## Mo(CH<sub>2</sub>CHCHCH<sub>2</sub>)<sub>3</sub>(ads) on H-precovered Mo(110) with an H areal density of 11.4 × 10^14 cm⁻², 1.75 nm² cell
rev-vdW-DF2 results
minimum Mo-Mo bond length between adsorbate and surface: 2.45 Å
shortest C–Mo bond length between adsorbate and surface: 2.21 Å
shortest H–Mo bond length between adsorbate and surface: 2.06 Å
longest C-C bond length in the adsorbate: 1.50 Å
maximum Mo-C bond length within the adsorbate: 2.38 Å